crystal & case & theory & remark & trap energy ET − EV for the +1/0 transition, with respect to the Si0.75Ge0.25 valence band [eV] & trap energy ET − EV for the 0/-1 transition, with respect to the Si0.75Ge0.25 valence band [eV] \\
\hline
H at an interstitial site near the interface between HfO2/SiO2 and strained Si0.75Ge0.25(001) (in-plane lattice parameter of Si) & 0.5 Å into the Si0.75Ge0.25 from interface 4, the lower (001) face of Si0.75Ge0.25 against SiO2, bonded to 1 Si at charge +1, bonded to 1 Si at charge -1 & r²SCAN & one site in one model; a metastable level in HSE06; the same calculation in HSE06 missed its lab check & 0.38 & 0.02 \\